DFT results

Formula & Symmetry & System & Theory & Remark & ⁷³Ge Fermi contact hyperfine interaction [MHz] & Anisotropic ⁷³Ge hyperfine coupling constant b (A∥ = a + 2b) [MHz] \\
\hline
diamond-cubic Ge & Fd$\bar{3}$m & Cu substitutional (Cu$_{Ge}$), at the measured lattice, charge -1, spin 1, about C3v symmetry, nucleus: Ge with 4 Ge at 2.45 to 2.46 Å, 6.15 Å from the atom with the most spin, mean of 6 alike & r2SCAN on HSE06 geometries & the ground state is unsure; probably depends on the cell's size; sensitive to the k-mesh; the isotropic part lacks core polarization & -3.25 & -1.02 \\
zinc-blende SiGe & - & substitutional Re on the Si site (Re$_{Si}$), an ordered alloy, charge 0, spin 1/2, about D2d symmetry, nucleus: Ge with 3 Si at 2.41 Å and 1 Re at 2.42 Å, 2.42 Å from the atom with the most spin, mean of 4 alike & HSE06 & the isotropic part lacks core polarization & 16.8 & 1.02 \\